First-principles data

Os2Al3 in I4/mmm, No. 139, unsupported (110) film with a thickness of 0.44 nm, made, at 300 K, for charge transport in the [1-10] direction in a slab of 2 atomic planes
functional: PBEsol on rescaled r²SCAN geometries
remark: not checked against measurements
ballistic conductance per unit width G/W: 2.47 G₀/nm
G_ballistic/A: 0.436 ×10¹⁵ S/m²
Sharvin conductance per unit area relative to the bulk value: 0.752
conductivity relative to bulk at the same constant relaxation time: 0.293

cobalt in Fm-3m, No. 225, substitutional-interstitial Ti-O pair (Ti on the Co site), 108-site supercell, pair separation 1.89 Å, 4 common host neighbors, O coordinated by 5 Co
functional: DFT-r2SCAN
nearest O–Co separation: 1.93 Å

A-type lanthanum oxide, N–Al defect pair (N_O–Al_La), q = -1, 4-fold coordinated O site, C1 symmetry (nearly Cs)
functional: RPBE at r²SCAN's lattice
length of the defect's N-Al bond: 1.869 Å
average Al–O bond length over 3 bonds to the defect Al: 1.841 Å

a free-standing (001) film of 6 cation layers cut from tetragonal (P42/nmc) HfO2, indexed on a 3.6 × 3.6 × 5.2 Å cell, with 4 H2O taken up on each face per 25 Å² cell
functional: LDA on r²SCAN+rVV10 geometries
remark: not checked against measurements; it may have no barrier to the lower form; only metastable
total energy referenced to the bulk monoclinic (P21/c) crystal and isolated H2O molecules at T = 0 K: -356.4 meV per cation

hafnon (hafnium silicate), Zn at the Hf position, spin state with total moment 0 μB for defect charge 0 and 1 μB for defect charge -1, metastable form of the defect at charge -1
functional: DFT-HSE06
remark: a lower electronic state was found; one charge is never the lowest (negative U); one vibration describes it poorly; from an extrapolated curve; such barriers missed their lab check, and real ones can be far lower
classical electron capture barrier at charge 0 from the configuration coordinate diagram: 0.11 eV

wurtzite beryllium oxide in P6_3mc, No. 186, B at the Be position, spin state with total moment 1 μB for defect charge -2 and 0 μB for defect charge -3, metastable form of the defect at charge -2
functional: DFT-r2SCAN
remark: one charge is never the lowest (negative U); one vibration describes it poorly; such barriers missed their lab check, and real ones can be far lower
classical electron capture barrier at charge -2 from the configuration coordinate diagram: 0.58 eV
Marcus barrier height for electron trapping at the defect with charge -2: 0.12 eV
activation barrier for capture of a hole at charge -3, Marcus model: 2.31 eV

(2×1)-reconstructed Si(100) surface with one Si–OH and one Si–H per dimer, all Si–OH on the same side of the row, surface O atom (bonded to H and Si, and to Hf of the adsorbate; donating an H bond to N; 0.1 Å above the adsorbate-free surface's top heavy atom) beside intact adsorbed Hf(NEtMe)4, adsorbate coverage of 0.42 per nm²
functional: r²SCAN on r²SCAN+rVV10 geometries
remark: the surface is metastable, as it has a lower form; at best metastable, as a reacted form is lower
Bader charge on O in the ground state: -1.53 e
Bader charge of O with the core hole (hole charge included): -0.93 e

monoclinic gallium oxide, vacancy–Zn defect pair (V_O–Zn_Ga), lowest formation energy configuration for each q
functional: DFT-HSE06
remark: its two charges lie on unlike sites or axes; not checked against measurements
transition level (+/−) above E_v: 3.17 eV
pressure dependence of the (+1/-1) level above E_V, d(E_T − E_V)/dP: -13 meV/GPa
pressure coefficient of E_C − ε(+1/-1): 59 meV/GPa

amorphous indium gallium oxide with an atomic In:Ga ratio of 1:1, Ga atom (with a share of the trapped electrons; neighbours O at 1.91, 1.92, 2.04 and 2.08 Å; nearest metal Ga at 3.00 Å; 1.52 Å from the defect) at an O vacancy (charge 0; the missing O was bonded to 3 In and 1 Ga; nearest metals Ga at 1.5 Å, In at 2.0 Å, In at 2.4 Å, In at 2.5 Å and Ga at 3.5 Å)
functional: LAK on r²SCAN geometries
remark: such values missed their lab check; a learned potential made the glass
⁷¹Ga QCC (C_Q): -17.3 MHz
EFG asymmetry parameter η: 0.38

isolated slab with 6 metal-atom layers built from bulk P21/c Hf0.5Zr0.5O2 in the (-111) orientation, Hf and Zr in alternate planes, with 2 H2O taken up on each face, doped with 1 La for Hf and 1 interstitial H per 44 Å² cell, dopants in the outermost cation layer at the face with the higher vacuum level before doping
functional: LDA on r²SCAN+rVV10 geometries
remark: not checked against measurements; sensitive to the arrangement of H
doping-induced change in the vacuum-level step (face with the higher undoped vacuum level minus face with the lower): -0.20 eV

otherwise uncovered (110) surface of InSb, reaction AsH2C(CH3)3(g) + CH3* → AsHC(CH3)3* + CH4(g) (exchange with a surface group; the molecule's H atom bonds to the surface group's C atom, and the rest of the molecule stays on the surface) at a surface In atom, H* on an Sb next to the site, 1.80 nm² cell
functional: ωB97M-V//r²SCAN+rVV10
remark: not checked against measurements
reactant adsorption energy (negative if bound): -1.01 eV
energy of the separated products relative to the separated reactants: -0.92 eV
reaction energy ΔE, separated reactants → adsorbed products (before desorption): -1.20 eV
desorption energy of the gas-phase product: 0.28 eV

O3 adsorbed on fluorinated bixbyite In2O3(111), with 10.1 F per nm², coverage 0.56 per nm², intact
functional: r²SCAN+rVV10
remark: one of several forms of this termination
deformation energy of the surface: 0.14 eV
E(adsorbate in adsorbed geometry) − E(relaxed free adsorbate): 0.04 eV
adsorbate-surface interaction energy E_int at the adsorbed geometry: -0.90 eV
dispersion component of the adsorption energy from the nonlocal correlation functional: -0.21 eV
zero-point vibrational energy difference upon adsorption: 0.05 eV
highest harmonic ν̃ of the adsorbate: 1260 cm^-1

gas-phase reaction InMe2(OtBu) → InMe2(OH) + Me2C=CH2
functional: ωB97M-V//PBE0-D3(BJ)
remark: not checked against measurements
G(products) − G(reactants) at 298 K and 1 bar: 3 kJ/mol

single O atom inserted into amorphous Ta36Si14N50, one cell, most stable site, distances to neighboring Ta atoms 2.09, 2.23, 2.26 and 2.42 Å, without ZPE correction
functional: PBEsol on rescaled r²SCAN geometries
remark: not checked against measurements; a cell of the glass isn't fully settled; a most stable site has a host atom moved to another place, and a lower one may have been missed; a learned potential made the glass
solution energy per atom at the most stable site relative to triplet O2 gas: -4.17 eV

initially bare 4H-SiC(11-20), after adsorbing 14.9 F per nm², removal of one surface atom as CF4(g), 1.07 nm² cell
functional: r²SCAN+rVV10
remark: not checked against measurements; a rebuilt layer, which a real surface needn't reach; an upper bound
lowest removal energy found among the sites, with any ligands supplied by the surface: 6.83 eV

bond scission of adsorbed AlHF that gives AlF* and H* on platinum (111)
functional: non-spin-polarized r²SCAN+rVV10//rev-vdW-DF2 in VASP
remark: the same calculation in rev-vdW-DF2 missed its lab check; these minima needn't be the lowest
activation barrier of the forward step, referenced to the local minimum just before the saddle point: 0.076 eV
reverse barrier from the local minimum just after the transition state: 1.586 eV

wurtzite AlN co-doped with Mg (16.7% of cation sites) and Hf (16.7% of cation sites), biaxially strained (0%) (0001) film, single Al32Mg8Hf8N48 SQS, coherent polarization reversal through the layered hexagonal phase
functional: DFT-PBEsol
remark: the same calculation in r2SCAN+rVV10 missed its lab check; real films switch at far lower fields
intrinsic coercive field from the maximum slope of the switching path, forward: 21.4 MV/cm
intrinsic switching field from the maximum slope of the energy path, backward: 21.0 MV/cm

amorphous SiO2 with one OH group to six Si (modelled as Si36O75H6), reaction Si-O + HBr → Si-Br + H-O of one molecule with one Si-O bond, at one 1.61 Å bond picked as typical, with the attacked Si bonded to 4 O, and the leaving O to 2 Si at an angle of 156° to the bond
functional: r²SCAN on r²SCAN+rVV10 geometries
remark: barely checked against measurements; the glass is a bond-switching model; probably about 0.2 eV too low, to judge by coupled cluster on molecules
E_TS (vs. free gas + empty glass): 2.33 eV
activation barrier ΔE‡ referenced to the molecule's most stable precursor state at the bond: 2.08 eV

IGZO in P2/m, No. 10, vacancy–Sn defect pair (V_Ga–Sn_Ga), cation-ordered cell, M = 2 μB at charge 0, M = 1 μB at charge -1
functional: DFT-HSE06
remark: one charge is never the lowest (negative U); the spin is unsure
acceptor level (0/−) above E_v: 1.09 eV
acceptor level (0/−) below E_c: 1.93 eV

regular C–O bond in the interfacial region of SiO2 on 4H-SiC(1-100), 0.4 Å into the amorphous SiO2 from interface 1, total charge 0, reaction: C-O + H2O → C-OH + H-O
functional: DFT-HSE06
remark: one path at one site in one model; may include a change elsewhere in the stack; the products have a lower arrangement; not checked against measurements
ΔE_FS vs. neutral site + H2O(g): 1.21 eV

α-cristobalite SiO2(101) with 4.9 single silanols per nm², etch step (*NH)SiF2(CH3) + HF(g) + NH3(g) → *NH2 + NH3(g) + SiF3(CH3)(g) (HF breaking the last Si-N back bond, with NH3 as the proton's relay), 1.63 nm² cell
functional: HSE06-D3(BJ)//r²SCAN+rVV10
remark: r2SCAN+rVV10 missed its lab check on barriers; a lower path may exist
transition state energy E_TS referenced to the free reactants: -1.05 eV
reverse activation barrier measured from an intermediate state: 0.26 eV

aqueous-phase hydrolysis of the Al-P linkage by H3O⁺ in the AlCl2(H2O)-PH2 cluster representing AlP, 3 extra explicit H2O, [etchant] = 1 M, hydrolysis pathway
functional: ωB97M-V/SMD//B3LYP-D4
remark: this method missed its lab check; the metal has fewer neighbors than in many solids, so may react far more easily than its film; the metal may hold too few waters; ωB97M-V's barriers on metals are below measured ones
ΔG‡ at 25 °C (maximum rise in G from the reactants or any prior minimum): 46.0 kJ/mol
log10 k (Eyring, per bond, k in s⁻¹, 25 °C, 1 M etchant): 4.7

ruthenium monosilicide in Pm-3m, No. 221, vanadium hopping between interstitial positions
functional: optB86b-vdW on r²SCAN geometries
remark: not checked against measurements
energy of the true interstitial relative to the lowest-energy configuration, in which it occupies a host site: 0.08 eV

gas-phase ligand exchange between SiF4 and SiH(CH3)3 to form SiHF3 and SiF(CH3)3
functional: CCSD(T)//ωB97X-D3(BJ)
remark: not checked against measurements
reaction enthalpy ΔH_r (298 K): -7.4 kJ/mol

SiClF3* → SiF3* + Cl* on Si-terminated ZrSi2(021) (c < a < b)
functional: RPBE//rev-vdW-DF2
remark: DFT didn't follow the whole path
E_a,app (from the gas-phase reactant): 1.23 eV

saturated GaN(10-10) with one Ga–NH2 bond per topmost Ga and one N–H bond per topmost N, band of the Ga-N stretch of NH2 bonded to Ga (2 modes per cell) at the reacting site after the step N-H* + HfCl4 → N-HfCl3* + HCl, cell covering 1.0 square nanometres
functional: rev-vdW-DF2
remark: not checked against measurements; the product may have lower forms
IR intensity per cell with the field normal to the surface: 9.8 km/mol

indium arsenide, C at the As position, charge state -1
functional: PBEsol (partly with r²SCAN force constants) + T-matrix
remark: not checked against measurements; the defect's scattering is probably a little low; a charged defect's resonance can depend on the cell's size; the host's gap nearly or wholly closes in this functional
lowest resonant phonon-scattering frequency, sharp or broad, from the scattering phase shifts: 2.2 THz

amorphous indium zinc oxide with an atomic In:Zn ratio of 2:1, O atom (bonded to 4 In; 3.87 Å from the defect) at an O vacancy (charge 0; the missing O was bonded to 3 In; nearest metals In at 1.7 Å, In at 2.3 Å, In at 2.5 Å, In at 3.0 Å and In at 3.2 Å)
functional: LAK on r²SCAN geometries
remark: such values missed their lab check; a learned potential made the glass; the structure isn't a minimum in HSE06
nuclear quadrupole coupling constant C_Q of ¹⁷O: 2.69 MHz

protonolysis reaction MoO2BrF(g) + HF(g) → MoO2F2(g) + HBr(g)
functional: CCSD(T)//ωB97X-D3(BJ)
remark: the same calculation in ωB97M-V missed its lab check on transition metals' reaction enthalpies
reaction enthalpy ΔH_r (298 K): 13.8 kJ/mol

reaction AlH3(N(CH3)3)* → AlH3* + N(CH3)3* on Ru(0001) carrying 11.8 preadsorbed F per nm², 1.02 nm² of surface per periodic cell
functional: harmonic transition-state theory on RPBE//rev-vdW-DF2
remark: an adsorbed state may be short-lived; it may split as it lands; only an estimate, as no saddle converged; may be too fast, as any rise to the separated fragments isn't counted
log10 of the forward rate constant in s⁻¹ at 200 °C: -6.8
log10 of the forward rate constant in s⁻¹ at 300 °C: -3.1
log10 of the forward rate constant in s⁻¹ at 400 °C: -0.5

Cl-terminated Si0.5Ge0.5(100)-(2×1) with one Cl per dimer atom, etch step (*Si)GeCl3 → *SiCl + GeCl2(g) (GeCl2 leaving; once the site has reacted with 2 Cl2), at the Ge that starts bonded to Cl at 2.18, Cl at 2.18, Cl at 2.20, Cl at 2.77 and Si at 2.53 Å, whose 2.18 Å bond breaks, whose 2.53 Å bond breaks, 1.22 nm² cell
functional: r²SCAN+rVV10
remark: includes the strain of a crowded layer; its k-points omit Γ, so the gap may be too wide; may include the relief of strain in an etched pit; one random arrangement of the alloy; other bonds change too
E_HOMO of the reacted slab (E_vac = 0, any gas product removed): -6.31 eV
lowest unoccupied energy level of the slab relative to vacuum after the reaction step and removal of any gaseous product: -4.78 eV

Ta5N6 in P6_3/mcm, No. 193, Co at the Ta position, most stable of the symmetry-inequivalent sites
functional: DFT-r2SCAN
remark: not checked against measurements; the ideal crystal is unstable in this method
defect formation energy of dissolved Co, chemical potentials fixed by bulk Co and bulk Ta: 0.90 eV